r²SCAN on HSE06 geometries run on 3C-SiC (space group F-43m), Cr_Si, 3C, charge 0, S = 1, approximate Td symmetry finished: total spin population on the C atoms = -0.21 electrons, total spin population on the Cr atoms = 2.07 electrons, total spin population on the Si atoms = 0.14 electrons